Calculated properties

Sr₃SiO [Pnma, #62], -1.2% (001) biaxial strain
functional: r²SCAN
hole eff. mass (directional harmonic avg.): 0.177 m_e
E_strained − E_unstrained: 2.451 meV atom⁻¹
average in-plane stress (tensile positive): -1.222 GPa

PbCd₃S₄ [Pm, #6], +1.5% (001) biaxial strain
functional: LAK
hole eff. mass (directional harmonic avg.): 0.908 m_e
E_strained − E_unstrained: 2.401 meV atom⁻¹
average in-plane stress (tensile positive): 0.857 GPa

K2O [R-3m]
functional: LDA
remark: doubtful: it relaxed to a cell whose proportions differ from the given one's by over 8%
hole eff. mass (directional harmonic avg.): 4.457 m_e

MnZnGa₄O₈ [F4̄3m, #216], +2% biaxial strain parallel to (111), zero out-of-plane strain
functional: r²SCAN
remark: doubtful
hole eff. mass (directional harmonic avg.): 1.968 m_e